First-principles data

crystal & case & theory & mass-weighted displacement ΔQ between charge states +1 and 0 [amu^½ Å] & maximum ionic displacement between the +1 and 0 charge states [Å] \\
\hline
Si & substitutional Pt impurity paired with a substitutional Ga impurity, total spin moment of 0 μB in the +1 charge state and 1 μB in the 0 charge state & HISS & 2.73 & 0.14 \\